{"compound": "FeIrPt2", "space_group": "I4/mmm", "method": "r2SCAN", "density ρ [g/cm^3]": 18.32, "energy above the lowest-energy combination of other phases [meV/atom]": 114, "cohesive energy per atom [eV atom⁻¹]": 5.91, "N(E_F) [per eV per atom]": 0.76}